1. Al on Ti's site in a stack of amorphous HfO2 between TiN(111) electrodes with 5.2 more O per nm², in the electrode's outer plane at interface 1, at a site bonded to 3 N + 3 O, 8.6×10¹³ per cm²: LAK (remark: one site in one model; only its sign was checked against measurements) shift of the electron barrier (positive if the effective work function rises) -0.03 eV